Computed values

InGaZnO4 (amorphous, quench rate = 270 K/ps), In atom (neighbours O at 2.04, 2.05, 2.11, 2.20 and 2.36 Å; nearest metal Zn at 3.06 Å; 4.36 Å from the defect) at interstitial H (charge 0; as H on metal; nearest metals Zn at 1.8 Å, In at 2.1 Å, In at 2.7 Å, Ga at 3.2 Å and In at 3.5 Å)
functional: DFT-r2SCAN
remark: a learned potential made the glass; the structure isn't a minimum in HSE06; this form is never the stable one in HSE06
s-channel spin population in the atom's projector augmented-wave sphere: -0.001 electrons
spin-up minus spin-down p occupancy of the atom's PAW sphere: 0.000 electrons
d-orbital spin population in the atom's PAW sphere: 0.001 electrons